Computed values

With r2SCAN, we obtain for RbKCaF4 [I4mm] a Rb 4p PDOS per atom integrated over occupied states of 6.0, an occupied Rb 4p band center relative to the valence band maximum of -7.21 eV, a K 3p PDOS per atom integrated over occupied states of 6.0, an occupied K 3p band center relative to the valence band maximum of -10.13 eV, a F 2p PDOS per atom integrated over occupied states of 5.8 and an occupied F 2p band center relative to the valence band maximum of -0.74 eV.
With r2SCAN+rVV10, we obtain for Rb<sub>6</sub>O<sub>5</sub>AsCl [F-43m] an O 2p PDOS per atom integrated over occupied states of 5.2, an occupied O 2p band center relative to the valence band maximum of -2.32 eV, a Cl 3p PDOS per atom integrated over occupied states of 5.8 and an occupied Cl 3p band center relative to the valence band maximum of -3.08 eV.
With r2SCAN, we obtain for In<sub>9</sub>YCa<sub>2</sub> [P4/mmm] an Y 4d PDOS per atom integrated over occupied states of 2.3, an occupied Y 4d band center relative to the Fermi level of -2.18 eV, an In 5s PDOS per atom integrated over occupied states of 1.2, an occupied In 5s band center relative to the Fermi level of -5.24 eV, an In 5p PDOS per atom integrated over occupied states of 2.1 and an occupied In 5p band center relative to the Fermi level of -2.86 eV.
Calculations on C<sub>6</sub>H<sub>12</sub>Cl<sub>2</sub>GeSe<sub>2</sub> [Cmc2<sub>1</sub>] with r2SCAN+rVV10 yield a Ge 4s PDOS per atom integrated over occupied states of 1.8, an occupied Ge 4s band center relative to the valence band maximum of -6.60 eV, a Ge 4p PDOS per atom integrated over occupied states of 1.8, a C 2p PDOS per atom integrated over occupied states of 3.3, a H 1s PDOS per atom integrated over occupied states of 0.7 and an occupied H 1s band center relative to the valence band maximum of -6.43 eV.
Calculations on ordered Ba<sub>0.5</sub>Ca<sub>0.5</sub>Cu [Amm2] with r2SCAN yield a Ba 5p PDOS per atom integrated over occupied states of 6.0, an occupied Ba 5p band center relative to the Fermi level of -14.14 eV, a Cu 3d PDOS per atom integrated over occupied states of 9.9 and an occupied Cu 3d band center relative to the Fermi level of -2.99 eV.
Calculations on Sn<sub>2</sub>NiCa<sub>2</sub> [Pmmn] with r2SCAN yield a Ni 3d PDOS per atom integrated over occupied states of 9.0, an occupied Ni 3d band center relative to the Fermi level of -1.57 eV, a Sn 5s PDOS per atom integrated over occupied states of 1.6, an occupied Sn 5s band center relative to the Fermi level of -7.30 eV, a Sn 5p PDOS per atom integrated over occupied states of 3.6 and an occupied Sn 5p band center relative to the Fermi level of -2.14 eV.
Calculations on In<sub>2</sub>Ir<sub>4</sub>Mg<sub>2</sub>B [I4/mmm] with r2SCAN yield a B 2p PDOS per atom integrated over occupied states of 2.6 and an occupied B 2p band center relative to the Fermi level of -5.21 eV.
Calculations on CuPtLa<sub>2</sub>Ge<sub>2</sub> [P-6m2] with r2SCAN yield a Cu 3d PDOS per atom integrated over occupied states of 9.7, an occupied Cu 3d band center relative to the Fermi level of -2.90 eV, a Ge 4s PDOS per atom integrated over occupied states of 1.4, an occupied Ge 4s band center relative to the Fermi level of -8.37 eV, a Ge 4p PDOS per atom integrated over occupied states of 3.2 and an occupied Ge 4p band center relative to the Fermi level of -2.16 eV.